First-principles data

(Cr_WV_S) pair in suspended monolayer 2H-WS2 by DFT-HSE06 (remark: such sites, shapes and spins missed their lab check) => shortest Cr–S bond length, charge state +1 2.30 Å, Bader net charge on chromium in charge state +1 1.16 e, shortest Cr–S bond length, charge state 0 2.30 Å, Bader net charge on chromium in charge state 0 1.17 e, shortest Cr–S bond length, charge state -1 2.30 Å, Bader net charge on chromium in charge state -1 1.15 e